Simulation summary

Formula, System, Functional, Remark, C_Q (e²qQ/h) of ⁷¹Ga [MHz]
amorphous InGaZnO4, "Ga atom (bonded to 4 O; 3.37 Å from the defect) at an O vacancy holding two H (charge 0; as two H on metals; the missing O was bonded to 2 Ga and 1 Zn; nearest metals Ga at 1.7 Å, Ga at 1.9 Å, Zn at 2.0 Å, Zn at 3.8 Å and In at 3.9 Å)", HSE06 on r2SCAN geometries, such values missed their lab check; a learned potential made the glass, -8.8